DFT results

DFT (PBEsol) run on TbTiGe in I4/mmm finished: resistivity ρ at 300 K = 75.0 uOhm cm
DFT (PBEsol) run on Fe7Pt in Im-3m finished: resistivity ρ at 300 K = 4.8 uOhm cm